At the r²SCAN+rVV10 level, orthorhombic Cs2AgVSe4 in Fddd shows an electrons per atom (filled shells, Se 4p) of 4.7 and a band centre from the valence band top (filled shells, Se 4p) of -2.01 eV.